Simulation summary

Calculations on MnFe2Ni (I4/mmm) with PET-OMat-S (machine-learned potential) yield a heat of formation of 0.00 eV atom⁻¹. With DFT (PBEsol), we obtain for D022 TiAl₃ a lowest zone-center optical phonon frequency (negative if imaginary) of 202.5 cm⁻¹. Calculations on RbLi₂InBrCl₅ (P1, #1) with DFT (r2SCAN) yield a heat of formation of -1.83 eV atom⁻¹. Calculations on Cu₅In (P6̄2m, #189) with HISS yield a calculated VBM–CBM gap of 0.00 eV. Calculations on Ca2Au2PAs (P3m1) (at 4 GPa) with DFT (r2SCAN) yield a lowest zone-center optical phonon frequency (negative if imaginary) of 23.42 cm⁻¹. Calculations on ZrMo₂O₈ (P3̄m1, #164) with RS-DDH yield a calculated VBM–CBM gap of 5.70 eV. With DFT (PBEsol), we obtain for ScS₂ (C2/m, #12) (keeping the LuS₂ lattice) a low-frequency dielectric constant of 16.4. Calculations on Cs₄KCuO₂Te (P4/mmm, #123) with DFT (LDA) (remark: doubtful: it includes the strain energy of another functional's geometry) yield a heat of formation of -1.19 eV atom⁻¹.